DFT results

formula  symmetry  functional  result
Y6P3TeSe2  C2/m  r²SCAN  interband ε2 at 3 eV 6.1; interband ε2 at 5 eV 9.1
Ru3RhAl4  I4/mmm  r²SCAN  interband ε2 at 3 eV 11; interband ε2 at 5 eV 5.4
Pd15Mg4Ca  P4/mmm  r²SCAN  interband ε2 at 0.5 eV 64; interband ε2 at 0.75 eV 45; interband ε2 at 1 eV 31; interband ε2 at 1.25 eV 22; interband ε2 at 1.5 eV 18; interband ε2 at 2 eV 16
Cu6Sr2Sb5  I4/mmm  r²SCAN  interband ε2 at 3 eV 14; interband ε2 at 5 eV 8.3
YRh3SiB  P-6m2  r²SCAN  interband ε2 at 0.5 eV 61; interband ε2 at 0.75 eV 26; interband ε2 at 1 eV 40; interband ε2 at 1.25 eV 22; interband ε2 at 1.5 eV 16; interband ε2 at 2 eV 16
InSb3  P4/nmm  r2SCAN+rVV10  interband ε2 at 0.5 eV 47; interband ε2 at 0.75 eV 28; interband ε2 at 1 eV 28; interband ε2 at 1.25 eV 30; interband ε2 at 1.5 eV 25; interband ε2 at 2 eV 27
Zn3Pt2RhZr2Y  Amm2  r²SCAN  interband ε2 at 0.5 eV 89; interband ε2 at 0.75 eV 49; interband ε2 at 1 eV 37; interband ε2 at 1.25 eV 21; interband ε2 at 1.5 eV 17; interband ε2 at 2 eV 18
Y6SbSe5  C2/m  r2SCAN+rVV10  interband ε2 at 0.5 eV 56; interband ε2 at 0.75 eV 22; interband ε2 at 1 eV 8.1; interband ε2 at 1.25 eV 4.4; interband ε2 at 1.5 eV 3.0; interband ε2 at 2 eV 2.0
Hf6P2S  C2/m  r²SCAN  interband ε2 at 0.5 eV 40; interband ε2 at 0.75 eV 39; interband ε2 at 1 eV 34; interband ε2 at 1.25 eV 31; interband ε2 at 1.5 eV 28; interband ε2 at 2 eV 19
Mg5Ga4Al  P4/mmm  r²SCAN  interband ε2 at 3 eV 9.0; interband ε2 at 5 eV 2.0
Mg4NiCu  P4/mcc  r²SCAN  interband ε2 at 3 eV 8.3; interband ε2 at 5 eV 2.6
AgCuLa  C2/m  r²SCAN  interband ε2 at 3 eV 9.8; interband ε2 at 5 eV 5.5